With r2SCAN+rVV10//rev-vdW-DF2, we obtain for the reaction SiHCl3* → SiHCl2* + Cl* on Si-terminated PtSi(011) (axes b < a < c) precovered with 5.1 F per nm² (1.58 nm² cell) (remark: the same calculation in rev-vdW-DF2 missed its lab check on clean surfaces' barriers; the surface itself rearranges; the layer rearranges into a higher form than its reference, and a lower one may exist) an activation energy of the reverse reaction from the separately adsorbed products of 1.72 eV. Calculations on SiH2I2(ads) → SiHI2(ads) + H(ads) on Si-terminated IrSi(011), axes b < a < c, at an Cl precoverage of 8.9 nm⁻² (simulation cell of 1.57 nm² in the surface plane) with rev-vdW-DF2 (remark: this method missed its lab check on clean surfaces' barriers; only an estimate, as no saddle converged) yield an activation energy of the reverse reaction from the separately adsorbed products of 2.12 eV and an energy of the activated complex relative to the reactant in the gas phase of 0.49 eV. Calculations on the surface reaction Si2H6* → SiH3SiH2* + H* on CsCl-type RuSi (110), Ru/Si-terminated, carrying 7.2 Cl per nm² beforehand (simulation cell of 0.97 nm² in the surface plane) with optB88-vdW//rev-vdW-DF2 (remark: the same calculation in rev-vdW-DF2 missed its lab check on clean surfaces' barriers; the surface itself rearranges; an adsorbate has partly split; the layer rearranges into a higher form than its reference, and a lower one may exist) yield an activation energy of the reverse reaction from the separately adsorbed products of 0.32 eV. Calculations on the reaction HCHO* → HCO* + H* on Ru(0001) precovered with 1.9 chd per nm² (1.59 nm² cell, chd: 1,3-cyclohexadiene) with rev-vdW-DF2 (remark: this method missed its lab check on clean surfaces' barriers; an adsorbed state may be short-lived) yield an activation energy of the reverse reaction from the separately adsorbed products of 0.42 eV.